Relaxed structures from a DFT study of these cases:
- a Si vacancy with added H near the interface of Si2N2O on Si(001)
- a Si vacancy near the interface of Si2N2O on Si(001)

They can include metastable forms and reference structures, such as a clean host or a free molecule. Learned potentials proposed many of the starting structures, and made any amorphous part.

A periodic cell (H9N50O25Si160, charge -3), relaxed in r2SCAN:
244
Lattice="11.5491 0 0 0 11.5491 0 -0.0578 0.2343 28.0609" pbc="T T T"
O 7.352 7.48 0.102
N 11.326 0.233 0.165
N 3.499 3.326 0.342
Si 9.492 3.912 0.73
Si 6.537 11.488 0.682
Si 1.383 0.33 0.894
Si 5.095 3.691 0.927
Si 5.889 7.628 0.875
Si 1.364 7.764 0.915
Si 9.698 0.098 0.989
Si 10.485 7.802 0.995
Si 2.082 4.018 1.141
Si 1.902 9.808 2.037
Si 5.816 1.807 2.107
Si 9.632 5.865 2.078
Si 5.958 9.648 2.096
Si 5.593 5.7 2.185
Si 9.756 9.673 2.248
Si 9.531 2.063 2.251
Si 1.678 2.083 2.411
Si 1.928 5.975 2.364
Si 7.65 5.814 3.438
Si 3.901 9.757 3.38
Si 3.812 1.92 3.49
Si 7.629 1.99 3.59
Si 11.481 5.776 3.593
Si 7.787 9.622 3.563
Si 0.095 9.75 3.612
Si 11.366 2.039 3.74
Si 3.833 5.928 3.691
Si 3.836 0.044 4.891
Si 3.839 3.883 4.877
Si 7.681 3.941 4.898
Si 7.689 7.703 4.905
Si -0.005 7.765 4.911
Si 3.876 7.896 4.921
Si 7.704 11.582 4.912
Si 11.518 0.074 5.017
Si 11.485 3.947 5.047
Si 1.932 0.07 6.303
Si 5.766 0.06 6.263
Si 1.933 3.895 6.28
Si 5.755 3.938 6.255
Si 9.553 3.938 6.341
Si 9.615 7.75 6.277
Si 1.928 7.787 6.273
Si 5.784 7.801 6.3
Si 9.584 11.595 6.34
Si 5.77 2.008 7.614
Si 1.945 5.833 7.617
Si 5.752 5.845 7.641
Si 1.934 1.997 7.661
Si 9.594 1.997 7.675
Si 9.601 5.856 7.675
Si 1.906 9.694 7.661
Si 5.776 9.717 7.666
Si 9.588 9.659 7.665
Si -0.008 1.999 9.011
Si 3.86 2.022 9.005
Si 7.671 2.006 9.022
Si 0.012 5.806 8.983
Si 3.834 5.816 9.015
Si 7.675 5.832 9.024
Si -0.019 9.692 9.022
Si 3.842 9.714 9.021
Si 7.684 9.707 9.044
Si 0.018 7.725 10.33
Si 3.835 7.754 10.337
Si 3.855 0.115 10.368
Si 7.683 0.098 10.394
Si 0.024 3.91 10.405
Si 3.833 3.912 10.42
Si 7.675 3.91 10.42
Si 7.651 7.757 10.366
Si 0.013 11.632 10.376
Si 9.624 7.723 11.646
Si 9.633 0.12 11.731
Si 1.938 0.238 11.734
Si 5.725 7.703 11.728
Si 1.93 7.767 11.711
Si 5.764 0.158 11.754
Si 5.755 3.831 11.79
Si 1.916 3.863 11.826
Si 9.634 3.87 11.768
Si 9.636 9.661 12.948
Si 1.925 9.785 12.931
Si 5.711 9.691 12.961
Si 5.719 5.772 13.126
Si 9.588 5.842 13.061
Si 1.951 5.858 13.113
Si 5.535 1.984 13.246
Si 9.691 1.976 13.227
Si 2.179 2.029 13.314
Si 7.672 9.535 14.204
Si 3.789 9.704 14.326
Si 0.023 9.835 14.274
Si 7.66 1.935 14.445
Si 11.515 5.974 14.386
Si 7.673 5.743 14.455
Si 0.097 2.065 14.639
Si 3.84 5.735 14.573
H 3.913 1.192 15.57
Si -0.005 7.995 15.649
Si 7.652 11.381 15.572
Si 7.611 7.719 15.713
Si 3.781 7.793 15.691
Si 7.777 3.851 15.889
Si 0.058 4.182 15.86
Si 11.466 11.528 15.916
Si 3.833 11.319 16.003
Si 3.701 3.893 16.065
Si 9.568 8.22 16.89
Si 5.894 10.626 16.922
Si 5.661 8.143 17.041
Si 1.86 7.87 17.087
Si 9.377 11.125 17.131
Si 5.801 3.698 17.184
Si 9.738 4.407 17.274
Si 1.879 4.68 17.329
Si 1.827 11.089 17.261
O 9.291 1.001 18
N 1.874 9.438 18.005
N 9.106 9.595 18.045
N 1.676 6.346 18.06
N 6.064 2.188 18.254
H 10.062 3.368 18.28
Si 9.765 6.575 18.443
O 5.323 7.272 18.442
O 1.497 3.554 18.528
N 1.924 0.668 18.608
N 6.302 4.693 18.624
Si 6.15 0.495 18.705
N 8.259 7.16 19.085
Si 1.728 2.226 19.399
Si 5.501 5.972 19.41
Si 8.843 1.458 19.47
Si 6.629 3.26 19.473
Si 8.298 8.854 19.458
N 4.85 11.219 19.609
Si 3.307 0.354 19.701
Si 1.099 6.571 19.684
N 11 7.049 19.663
Si 1.642 9.46 19.696
N 7.495 0.476 19.873
H 7.913 6.677 19.908
O 6.815 9.382 19.95
N 3.363 2.057 19.977
N 8.229 3.011 19.96
N 4.105 5.148 20.013
O 0.069 9.672 20.066
N 2.091 7.924 20.369
O 10.11 1.174 20.451
N 2.515 10.639 20.614
Si 4.114 3.422 20.655
Si 10.832 8.403 20.723
Si 5.504 10.017 20.736
O 5.706 3.122 20.836
N 1.327 5.333 20.802
O 6.264 6.477 20.835
N 0.799 2.497 20.941
N 9.214 8.794 20.944
Si 2.989 5.482 21.246
N 4.72 8.599 21.444
Si 7.486 0.341 21.581
Si 10.836 2.081 21.583
Si 8.413 3.266 21.665
O 10.025 3.502 21.791
Si 1.333 3.91 21.776
Si 3.067 8.135 21.814
N 3.05 3.884 21.878
N 6.021 11.135 21.989
H 7.675 4.437 22.117
Si 5.903 7.457 22.099
O -0.038 8.197 22.196
Si 2.414 10.782 22.281
N 8.703 10.983 22.342
N 8.023 1.776 22.49
N 3.047 6.588 22.53
Si 8.673 9.299 22.477
N 7.162 8.476 22.757
O 3.602 11.722 22.755
O 1.064 11.421 22.852
N 2.582 9.264 22.998
Si 5.132 0.321 23.218
N 10.741 1.431 23.211
Si 9.124 0.726 23.404
N 5.164 2.033 23.383
H 6.037 2.542 23.377
N 0.799 4.265 23.441
N 5.377 6.39 23.468
H 6.777 8.813 23.64
Si 11.09 8.08 23.751
Si 0.799 1.092 23.884
O 7.943 6.061 23.866
N 10.527 6.503 23.947
N 9.724 9.13 23.919
N 2.191 2.125 23.958
Si 3.77 5.976 23.991
Si 3.866 2.606 24.293
N 3.491 4.314 24.445
Si 11.314 5.106 24.43
Si 6.521 5.972 24.611
Si 2.188 9.366 24.65
Si 1.883 3.677 24.666
Si 9.204 5.943 24.826
N 5.412 11.355 24.817
N 0.871 8.222 24.855
N 8.514 11.574 24.905
N 9.868 4.355 25.019
H 1.771 10.698 24.969
H 5.218 10.41 25.123
O 6.544 4.473 25.229
Si 9.198 10.043 25.279
O 0.554 0.722 25.448
N 3.205 6.786 25.413
O 3.455 9.299 25.74
O 6.434 7.117 25.775
N 0.661 5.541 25.883
Si 1.508 6.988 25.882
N 4.117 2.069 25.961
Si 5.413 0.974 26.07
N 6.856 1.958 26.14
O 8.072 9.197 26.111
O 8.911 6.688 26.242
N 9.786 1.744 26.322
N 1.621 3.242 26.331
O 10.408 10.496 26.279
Si 8.25 0.984 26.371
Si 9.755 3.437 26.449
Si 10.971 0.484 26.545
Si 6.87 3.624 26.601
Si 7.697 7.71 26.608
Si 3.549 7.946 26.655
Si 2.932 2.431 27.138
Si 0.792 4.421 27.265
N 8.363 3.887 27.363
N 1.99 7.677 27.394
O 5.445 11.661 27.459
O 5.772 4.231 27.578
H 10.024 8.188 27.643
N 10.781 3.983 27.695
O 4.72 8.023 27.729
O 2.396 1.009 27.773
N 8.138 0.289 27.999

A periodic cell (H9N50O25Si160, net moment 1 μB), relaxed in r2SCAN:
244
Lattice="11.5491 0 0 0 11.5491 0 -0.0578 0.2343 28.0609" pbc="T T T"
O 7.357 7.466 0.108
N 11.325 0.233 0.172
N 3.501 3.333 0.359
Si 9.491 3.912 0.718
Si 6.537 11.484 0.674
Si 1.382 0.334 0.892
Si 5.101 3.699 0.919
Si 5.893 7.626 0.868
Si 1.367 7.768 0.91
Si 9.7 0.1 0.986
Si 10.481 7.808 0.986
Si 2.076 4.024 1.14
Si 1.903 9.81 2.032
Si 5.818 1.81 2.1
Si 9.625 5.871 2.072
Si 5.964 9.643 2.093
Si 9.528 2.065 2.248
Si 5.588 5.706 2.185
Si 9.759 9.674 2.244
Si 1.675 2.087 2.409
Si 1.927 5.98 2.363
Si 7.649 5.813 3.437
Si 3.902 9.759 3.37
Si 3.812 1.918 3.479
Si 7.627 1.991 3.585
Si 11.477 5.773 3.587
Si 7.789 9.62 3.56
Si 0.098 9.751 3.603
Si 11.363 2.043 3.736
Si 3.831 5.928 3.687
Si 3.835 0.046 4.876
Si 3.84 3.881 4.863
Si 7.678 3.939 4.888
Si 7.687 7.704 4.896
Si -0.006 7.767 4.895
Si 3.873 7.899 4.904
Si 7.704 11.582 4.9
Si 11.518 0.076 5.001
Si 11.482 3.949 5.04
Si 5.765 0.061 6.246
Si 5.752 3.941 6.24
Si 1.931 0.071 6.284
Si 1.934 3.896 6.261
Si 9.549 3.939 6.327
Si 1.929 7.787 6.254
Si 5.778 7.805 6.284
Si 9.615 7.752 6.266
Si 9.585 11.596 6.322
Si 1.93 1.997 7.638
Si 5.773 2.011 7.596
Si 1.946 5.833 7.595
Si 5.747 5.849 7.623
Si 1.905 9.696 7.639
Si 5.774 9.723 7.65
Si 9.591 1.997 7.652
Si 9.599 5.854 7.663
Si 9.588 9.669 7.658
Si -0.009 2.002 8.984
Si 3.858 2.024 8.975
Si 7.67 2.007 9.001
Si 0.015 5.815 8.96
Si 3.832 5.83 8.992
Si 7.67 5.848 9.003
Si -0.015 9.689 9.001
Si 3.838 9.709 8.998
Si 7.678 9.71 9.03
Si -0.009 0.091 10.345
Si 3.852 0.118 10.334
Si 0.012 7.728 10.312
Si 3.833 7.758 10.323
Si 7.694 0.105 10.374
Si -0.004 3.912 10.369
Si 3.83 3.917 10.382
Si 7.691 3.917 10.38
Si 7.655 7.765 10.352
Si 9.624 7.729 11.632
Si 5.755 0.1 11.72
Si 9.632 0.105 11.723
Si 1.933 0.169 11.697
Si 5.755 3.899 11.742
Si 5.728 7.722 11.702
Si 1.925 7.776 11.686
Si 1.903 3.928 11.774
Si 9.628 3.894 11.756
Si 9.636 9.656 12.946
Si 5.71 9.674 12.98
Si 1.917 9.76 12.952
Si 5.788 2 13.104
Si 5.753 5.807 13.107
Si 1.92 5.885 13.099
Si 9.585 5.857 13.054
Si 1.894 2.03 13.16
Si 9.688 1.983 13.178
Si 7.678 9.531 14.206
Si 3.786 9.705 14.334
Si 0.01 9.834 14.278
Si 11.501 5.993 14.389
Si 7.712 1.925 14.519
Si 3.846 5.808 14.493
Si 7.684 5.763 14.459
Si 0.041 2.052 14.701
H 3.919 1.171 15.54
Si 7.653 11.354 15.597
Si 7.61 7.728 15.729
Si 3.773 7.808 15.722
Si -0.015 8.003 15.664
Si 7.807 3.877 15.896
Si 0.024 4.2 15.862
Si 11.457 11.499 15.943
Si 3.831 11.313 16.025
Si 3.792 4.197 16.204
Si 9.564 8.219 16.913
Si 5.89 10.623 16.948
Si 1.841 7.874 17.103
Si 5.665 8.138 17.062
Si 5.887 3.657 17.234
Si 9.37 11.121 17.165
Si 9.734 4.414 17.314
Si 1.822 11.086 17.288
Si 1.792 4.695 17.376
O 9.286 1.004 18.008
N 1.873 9.434 18.01
N 1.648 6.341 18.068
N 9.102 9.591 18.053
N 6.082 2.178 18.266
H 10.071 3.344 18.278
O 5.321 7.244 18.434
O 1.491 3.522 18.51
Si 9.767 6.582 18.476
N 1.921 0.663 18.616
N 6.312 4.677 18.636
Si 6.158 0.48 18.739
N 8.251 7.158 19.089
Si 1.723 2.212 19.426
Si 5.504 5.961 19.433
Si 8.853 1.451 19.494
Si 6.641 3.246 19.513
Si 8.292 8.852 19.482
N 4.851 11.211 19.618
Si 3.309 0.345 19.721
Si 1.093 6.572 19.72
N 10.995 7.045 19.68
Si 1.635 9.456 19.712
N 7.501 0.471 19.887
H 7.902 6.678 19.914
O 6.806 9.382 19.938
N 3.368 2.053 19.97
N 8.242 3.008 19.974
N 4.106 5.131 20.009
O 0.057 9.664 20.051
N 2.088 7.918 20.372
O 10.127 1.162 20.453
N 2.509 10.633 20.618
Si 4.115 3.408 20.674
Si 10.826 8.409 20.742
N 1.332 5.315 20.799
O 6.27 6.469 20.839
Si 5.505 10.007 20.758
N 0.805 2.488 20.947
O 5.707 3.107 20.852
N 9.207 8.79 20.956
Si 2.994 5.47 21.254
N 4.72 8.585 21.441
Si 7.491 0.334 21.603
Si 10.844 2.065 21.599
Si 8.43 3.264 21.689
O 10.042 3.494 21.793
Si 1.335 3.9 21.796
Si 3.07 8.129 21.827
N 3.052 3.875 21.886
N 6.024 11.131 21.997
H 7.688 4.438 22.126
Si 5.903 7.447 22.114
O -0.034 8.21 22.204
Si 2.415 10.779 22.292
N 8.711 10.978 22.351
N 8.034 1.771 22.498
N 3.048 6.579 22.53
Si 8.671 9.295 22.498
O 3.607 11.736 22.721
N 7.154 8.479 22.76
O 1.066 11.417 22.858
N 2.594 9.263 23.005
Si 5.127 0.323 23.223
N 10.748 1.423 23.224
Si 9.133 0.718 23.42
N 5.167 2.035 23.389
H 6.046 2.532 23.427
N 0.8 4.257 23.445
N 5.376 6.382 23.471
H 6.762 8.822 23.638
Si 11.091 8.08 23.763
Si 0.807 1.085 23.899
O 7.943 6.063 23.865
N 10.53 6.5 23.942
N 9.72 9.123 23.932
N 2.196 2.121 23.966
Si 3.771 5.971 24.001
Si 3.871 2.605 24.306
Si 11.313 5.102 24.43
N 3.491 4.312 24.45
Si 6.523 5.964 24.615
Si 1.885 3.674 24.676
Si 2.192 9.366 24.66
Si 9.205 5.943 24.824
N 5.395 11.351 24.819
N 0.873 8.224 24.86
N 8.511 11.567 24.914
N 9.867 4.352 25.017
H 1.784 10.704 24.968
H 5.207 10.405 25.125
O 6.549 4.462 25.223
Si 9.195 10.036 25.294
N 3.205 6.786 25.415
O 0.561 0.717 25.462
O 6.431 7.106 25.781
O 3.455 9.299 25.751
N 0.664 5.536 25.88
Si 1.508 6.986 25.882
N 4.123 2.074 25.974
Si 5.409 0.968 26.074
N 6.853 1.951 26.149
O 8.066 9.193 26.123
O 8.914 6.685 26.242
N 9.786 1.74 26.327
N 1.626 3.24 26.342
O 10.406 10.492 26.292
Si 8.249 0.981 26.374
Si 9.755 3.434 26.446
Si 10.97 0.48 26.549
Si 6.869 3.62 26.599
Si 7.696 7.701 26.609
Si 3.551 7.943 26.657
Si 2.938 2.433 27.148
Si 0.791 4.422 27.262
N 8.363 3.883 27.366
N 1.99 7.67 27.398
O 5.441 11.649 27.462
O 5.775 4.242 27.574
H 10.027 8.183 27.633
N 10.782 3.983 27.696
O 4.717 8.021 27.736
O 2.407 1.012 27.788
N 8.137 0.287 28.008

A periodic cell (H9N50O25Si160, charge +1), relaxed in r2SCAN:
244
Lattice="11.5491 0 0 0 11.5491 0 -0.0578 0.2343 28.0609" pbc="T T T"
O 7.36 7.467 0.11
N 11.328 0.234 0.174
N 3.504 3.332 0.363
Si 9.492 3.914 0.718
Si 6.541 11.483 0.671
Si 1.385 0.334 0.89
Si 5.104 3.7 0.918
Si 5.897 7.625 0.869
Si 1.371 7.769 0.911
Si 9.703 0.1 0.985
Si 10.486 7.808 0.986
Si 2.079 4.024 1.141
Si 1.91 9.81 2.031
Si 5.823 1.809 2.098
Si 9.632 5.871 2.074
Si 5.972 9.642 2.095
Si 9.533 2.065 2.247
Si 5.596 5.705 2.186
Si 9.766 9.673 2.244
Si 1.681 2.086 2.408
Si 1.936 5.981 2.362
Si 7.657 5.812 3.44
Si 3.91 9.756 3.368
Si 3.819 1.915 3.475
Si 7.633 1.987 3.583
Si 11.486 5.77 3.584
Si 7.798 9.615 3.561
Si 0.106 9.746 3.602
Si 11.369 2.039 3.734
Si 3.839 5.925 3.686
Si 3.846 0.043 4.872
Si 3.849 3.876 4.858
Si 7.687 3.935 4.887
Si 7.699 7.701 4.903
Si 0.007 7.761 4.893
Si 3.883 7.895 4.902
Si 7.713 11.579 4.9
Si 11.528 0.072 4.998
Si 11.494 3.945 5.035
Si 5.775 0.057 6.243
Si 5.76 3.936 6.237
Si 1.943 0.066 6.278
Si 1.945 3.892 6.256
Si 9.562 3.933 6.321
Si 9.634 7.744 6.269
Si 1.942 7.781 6.252
Si 5.784 7.8 6.285
Si 9.598 11.59 6.319
Si 1.945 1.991 7.63
Si 5.787 2.007 7.591
Si 9.605 1.992 7.646
Si 1.96 5.825 7.592
Si 5.754 5.84 7.622
Si 1.92 9.692 7.635
Si 5.783 9.719 7.648
Si 9.611 5.84 7.663
Si 9.604 9.664 7.656
Si 0.01 1.997 8.979
Si 3.87 2.019 8.968
Si 7.687 2.004 8.993
Si 0.034 5.806 8.959
Si 3.84 5.82 8.996
Si 7.681 5.84 8.997
Si 0.005 9.678 8.998
Si 3.847 9.704 9
Si 7.692 9.695 9.019
Si -0.007 0.088 10.338
Si 3.876 0.122 10.333
Si 7.717 0.09 10.348
Si 0.014 7.719 10.307
Si 3.841 7.751 10.322
Si 7.66 7.754 10.346
Si 0.002 3.898 10.37
Si 3.852 3.899 10.385
Si 7.703 3.915 10.371
Si 9.626 7.723 11.627
Si 1.952 0.141 11.696
Si 9.641 0.097 11.719
Si 5.783 3.896 11.738
Si 5.735 7.7 11.698
Si 1.926 7.758 11.675
Si 5.797 11.625 11.694
Si 1.931 3.935 11.791
Si 9.637 3.9 11.753
Si 9.636 9.649 12.941
Si 1.897 9.733 12.946
Si 5.734 9.657 12.961
Si 1.676 2.01 13.113
Si 5.881 1.973 13.088
Si 5.75 5.796 13.117
Si 1.918 5.891 13.116
Si 9.581 5.861 13.057
Si 9.695 1.984 13.158
H 4.66 1.937 13.947
Si 7.684 9.528 14.209
Si 3.792 9.7 14.281
Si 0 9.827 14.281
Si 11.492 5.995 14.393
Si 7.774 1.938 14.531
Si 3.841 5.778 14.504
Si 7.681 5.764 14.466
Si -0.022 2.062 14.754
Si 7.671 11.364 15.583
Si 7.616 7.734 15.734
Si 3.763 7.808 15.743
Si -0.025 8.001 15.672
Si 7.803 3.887 15.912
Si 0.013 4.222 15.884
Si 11.426 11.489 15.944
Si 3.791 11.209 16.018
Si 3.754 4.109 16.167
Si 9.56 8.218 16.927
Si 5.899 10.666 16.931
Si 1.823 7.883 17.116
Si 5.663 8.144 17.068
Si 5.864 3.663 17.236
Si 9.354 11.119 17.183
Si 9.723 4.421 17.336
Si 1.769 11.101 17.309
Si 1.803 4.701 17.384
O 9.279 1.008 18.007
N 1.848 9.448 18.015
N 1.643 6.351 18.072
N 9.092 9.591 18.06
N 6.074 2.191 18.266
H 10.076 3.342 18.283
O 5.315 7.255 18.433
O 1.481 3.532 18.513
Si 9.762 6.584 18.493
N 1.907 0.673 18.617
N 6.3 4.689 18.63
Si 6.146 0.501 18.748
N 8.243 7.161 19.092
Si 1.714 2.225 19.435
Si 5.494 5.97 19.437
Si 8.846 1.462 19.496
Si 6.637 3.262 19.512
Si 8.283 8.852 19.494
N 4.841 11.216 19.608
Si 3.3 0.353 19.726
Si 1.088 6.579 19.731
N 10.99 7.05 19.688
Si 1.624 9.464 19.726
N 7.494 0.481 19.883
H 7.887 6.68 19.914
O 6.795 9.391 19.924
N 3.362 2.06 19.964
N 8.238 3.02 19.97
N 4.097 5.139 20.007
O 0.044 9.669 20.052
O 10.123 1.171 20.448
N 2.083 7.927 20.375
N 2.499 10.643 20.62
Si 4.11 3.414 20.675
O 5.702 3.117 20.848
N 1.328 5.319 20.803
O 6.265 6.478 20.837
Si 10.817 8.415 20.753
Si 5.498 10.012 20.758
N 0.8 2.494 20.95
N 9.197 8.791 20.963
Si 2.99 5.475 21.259
N 4.715 8.589 21.437
Si 7.487 0.34 21.603
Si 10.838 2.071 21.602
Si 8.425 3.273 21.691
O 10.037 3.501 21.79
Si 1.331 3.905 21.804
Si 3.067 8.135 21.834
N 3.049 3.879 21.886
N 6.017 11.139 21.99
H 7.681 4.447 22.125
Si 5.897 7.452 22.118
O -0.036 8.22 22.208
Si 2.412 10.787 22.297
N 8.706 10.983 22.35
N 8.031 1.777 22.494
N 3.045 6.584 22.533
Si 8.664 9.301 22.507
O 3.605 0.2 22.709
N 7.144 8.491 22.76
O 1.062 11.423 22.86
N 2.596 9.272 23.009
Si 5.123 0.332 23.221
N 10.743 1.429 23.223
Si 9.129 0.723 23.421
N 5.164 2.043 23.385
H 6.045 2.538 23.437
N 0.798 4.261 23.448
N 5.374 6.386 23.47
H 6.746 8.839 23.635
Si 11.09 8.087 23.77
Si 0.805 1.091 23.901
O 7.941 6.072 23.862
N 10.53 6.506 23.944
N 9.716 9.128 23.935
N 2.194 2.127 23.966
Si 3.77 5.975 24.005
Si 3.869 2.611 24.307
Si 11.312 5.109 24.433
N 3.489 4.317 24.45
Si 6.523 5.97 24.615
Si 1.884 3.679 24.68
Si 2.194 9.374 24.666
Si 9.203 5.949 24.823
N 5.392 11.357 24.815
N 0.874 8.232 24.863
N 8.509 11.572 24.915
N 9.865 4.358 25.018
H 1.791 10.714 24.97
H 5.216 10.408 25.12
O 6.552 4.467 25.223
Si 9.192 10.042 25.298
N 3.206 6.792 25.417
O 0.56 0.721 25.462
O 6.428 7.112 25.781
O 3.458 9.304 25.755
N 0.667 5.539 25.881
Si 1.509 6.99 25.884
N 4.124 2.077 25.973
Si 5.41 0.971 26.074
O 8.063 9.199 26.128
N 6.853 1.956 26.151
O 8.912 6.691 26.242
N 9.786 1.745 26.329
N 1.627 3.242 26.345
O 10.404 10.497 26.294
Si 8.25 0.987 26.376
Si 9.755 3.439 26.447
Si 10.971 0.484 26.55
Si 6.87 3.625 26.599
Si 7.694 7.706 26.609
Si 3.553 7.946 26.66
Si 2.94 2.434 27.148
Si 0.793 4.425 27.263
N 8.363 3.887 27.368
N 1.991 7.673 27.4
O 5.445 11.649 27.46
O 5.775 4.247 27.574
H 10.031 8.179 27.633
N 10.783 3.988 27.697
O 4.717 8.019 27.742
O 2.41 1.012 27.788
N 8.141 0.289 28.01

A periodic cell (H9N50O25Si160, net moment 1 μB), relaxed in r2SCAN:
244
Lattice="11.5491 0 0 0 11.5491 0 -0.0578 0.2343 28.0609" pbc="T T T"
O 7.356 7.468 0.106
N 11.327 0.232 0.171
N 3.503 3.331 0.359
Si 9.493 3.912 0.72
Si 6.539 11.484 0.673
Si 1.385 0.333 0.891
Si 5.103 3.699 0.92
Si 5.893 7.626 0.868
Si 1.37 7.767 0.91
Si 9.702 0.099 0.986
Si 10.483 7.806 0.989
Si 2.078 4.023 1.14
Si 1.907 9.809 2.033
Si 5.821 1.81 2.101
Si 9.629 5.869 2.077
Si 5.968 9.642 2.095
Si 9.531 2.063 2.249
Si 5.592 5.705 2.187
Si 9.763 9.673 2.247
Si 1.679 2.085 2.409
Si 1.932 5.979 2.363
Si 7.653 5.811 3.442
Si 3.907 9.756 3.373
Si 3.816 1.916 3.48
Si 7.631 1.988 3.587
Si 11.484 5.771 3.59
Si 7.794 9.616 3.564
Si 0.103 9.747 3.606
Si 11.368 2.04 3.737
Si 3.835 5.926 3.689
Si 3.841 0.044 4.879
Si 3.845 3.878 4.865
Si 7.684 3.936 4.892
Si 7.693 7.702 4.905
Si 0.002 7.763 4.9
Si 3.879 7.896 4.908
Si 7.71 11.579 4.904
Si 11.525 0.072 5.004
Si 11.49 3.945 5.041
Si 5.771 0.058 6.25
Si 5.757 3.936 6.244
Si 1.939 0.068 6.288
Si 1.941 3.892 6.265
Si 9.558 3.934 6.329
Si 9.625 7.747 6.274
Si 1.937 7.783 6.261
Si 5.781 7.801 6.292
Si 9.593 11.592 6.325
Si 1.94 1.993 7.643
Si 5.781 2.007 7.601
Si 1.955 5.826 7.602
Si 5.751 5.841 7.63
Si 1.914 9.693 7.646
Si 9.604 1.993 7.656
Si 9.61 5.845 7.67
Si 5.778 9.721 7.657
Si 9.598 9.665 7.664
Si 0.004 1.997 8.993
Si 3.867 2.019 8.982
Si 7.682 2.004 9
Si 0.028 5.801 8.971
Si 3.837 5.818 9.006
Si 7.679 5.844 9.004
Si -0.004 9.684 9.008
Si 3.843 9.709 9.012
Si 7.686 9.704 9.031
Si 0.016 7.719 10.314
Si 3.837 7.752 10.329
Si 0.005 0.086 10.354
Si 3.861 0.122 10.352
Si 7.707 0.099 10.37
Si 0.021 3.899 10.389
Si 3.843 3.901 10.403
Si 7.709 3.917 10.378
Si 7.657 7.76 10.355
Si 9.626 7.725 11.633
Si 9.642 0.102 11.723
Si 1.94 0.16 11.719
Si 5.787 3.903 11.738
Si 5.731 7.717 11.708
Si 1.925 7.758 11.687
Si 5.781 11.638 11.715
Si 1.927 3.898 11.815
Si 9.642 3.893 11.758
Si 1.913 9.739 12.949
Si 9.636 9.653 12.944
Si 5.71 9.671 12.983
Si 5.88 1.995 13.109
Si 5.757 5.803 13.114
Si 1.925 5.874 13.11
Si 9.587 5.857 13.057
Si 1.836 1.994 13.223
Si 9.701 1.981 13.177
H 4.671 2.002 13.984
Si 7.679 9.535 14.205
Si 3.778 9.698 14.331
Si 0.007 9.829 14.277
Si 11.501 5.991 14.393
Si 7.78 1.932 14.523
Si 3.85 5.798 14.504
Si 7.686 5.769 14.465
Si -0.008 2.049 14.72
Si 7.658 11.362 15.591
Si 7.606 7.74 15.732
Si 3.768 7.805 15.718
Si -0.021 8.002 15.666
Si 7.809 3.882 15.901
Si 0.012 4.202 15.869
Si 11.436 11.492 15.943
Si 3.783 11.355 15.96
Si 3.774 4.17 16.198
Si 9.559 8.219 16.916
Si 5.85 10.677 16.9
Si 1.837 7.88 17.1
Si 5.651 8.157 17.057
Si 5.877 3.656 17.228
Si 9.36 11.118 17.169
Si 9.727 4.419 17.326
Si 1.806 11.1 17.275
Si 1.787 4.696 17.374
O 9.283 1.007 18.004
N 1.869 9.445 18.003
N 1.645 6.345 18.064
N 9.096 9.589 18.057
N 6.077 2.187 18.265
H 10.07 3.347 18.284
O 5.312 7.253 18.426
O 1.482 3.527 18.512
Si 9.76 6.584 18.479
N 1.912 0.666 18.612
N 6.302 4.684 18.627
Si 6.148 0.489 18.727
N 8.245 7.158 19.092
Si 1.717 2.215 19.423
Si 5.494 5.969 19.424
Si 8.845 1.456 19.489
Si 6.635 3.257 19.508
Si 8.285 8.851 19.482
N 4.845 11.214 19.607
Si 3.303 0.348 19.713
Si 1.089 6.576 19.716
N 10.992 7.05 19.679
Si 1.633 9.463 19.707
N 7.493 0.475 19.877
H 7.896 6.678 19.917
O 6.799 9.386 19.93
N 3.363 2.056 19.964
N 8.236 3.014 19.97
N 4.097 5.136 20.002
O 0.054 9.669 20.047
O 10.118 1.168 20.449
N 2.085 7.923 20.367
N 2.507 10.637 20.615
Si 4.109 3.413 20.667
Si 10.823 8.414 20.74
Si 5.498 10.011 20.75
O 5.701 3.117 20.847
N 1.326 5.32 20.798
O 6.26 6.473 20.832
N 0.8 2.49 20.945
N 9.203 8.793 20.954
Si 2.989 5.474 21.25
N 4.716 8.589 21.436
Si 7.485 0.337 21.595
Si 10.838 2.069 21.596
Si 8.424 3.268 21.686
O 10.036 3.498 21.791
Si 1.331 3.903 21.793
Si 3.066 8.133 21.823
N 3.048 3.879 21.881
N 6.017 11.135 21.989
H 7.682 4.441 22.125
Si 5.897 7.451 22.109
O -0.037 8.215 22.201
Si 2.412 10.783 22.289
N 8.703 10.98 22.348
N 8.028 1.773 22.492
N 3.045 6.582 22.527
Si 8.666 9.297 22.496
O 3.603 0.189 22.723
N 7.149 8.482 22.756
O 1.062 11.421 22.854
N 2.59 9.266 23.002
Si 5.125 0.326 23.219
N 10.742 1.426 23.22
Si 9.127 0.72 23.415
N 5.164 2.038 23.384
H 6.043 2.536 23.42
N 0.798 4.26 23.444
N 5.374 6.384 23.467
H 6.756 8.824 23.634
Si 11.089 8.083 23.761
Si 0.803 1.088 23.895
O 7.941 6.066 23.862
N 10.528 6.503 23.941
N 9.717 9.126 23.929
N 2.193 2.124 23.964
Si 3.769 5.973 23.997
Si 3.868 2.607 24.302
N 3.489 4.315 24.446
Si 11.311 5.105 24.429
Si 6.521 5.968 24.612
Si 1.883 3.677 24.674
Si 2.191 9.369 24.657
Si 9.203 5.946 24.822
N 5.398 11.355 24.815
N 0.872 8.226 24.858
N 8.51 11.571 24.912
N 9.865 4.356 25.017
H 1.784 10.706 24.966
H 5.216 10.408 25.121
O 6.549 4.467 25.224
Si 9.193 10.039 25.292
N 3.204 6.789 25.412
O 0.559 0.719 25.458
O 3.455 9.301 25.749
O 6.428 7.112 25.777
N 0.664 5.538 25.879
Si 1.507 6.988 25.88
N 4.123 2.075 25.97
Si 5.41 0.971 26.072
N 6.854 1.955 26.149
O 8.065 9.197 26.122
O 8.912 6.689 26.24
N 9.786 1.742 26.328
N 1.627 3.242 26.341
O 10.404 10.494 26.29
Si 8.25 0.985 26.374
Si 9.755 3.437 26.447
Si 10.97 0.481 26.548
Si 6.87 3.624 26.599
Si 7.694 7.705 26.607
Si 3.55 7.944 26.655
Si 2.939 2.434 27.145
Si 0.793 4.424 27.261
N 8.363 3.886 27.367
N 1.99 7.671 27.396
O 5.444 11.651 27.46
O 5.776 4.243 27.576
H 10.028 8.179 27.636
N 10.783 3.985 27.696
O 4.716 8.02 27.737
O 2.407 1.011 27.786
N 8.139 0.288 28.008
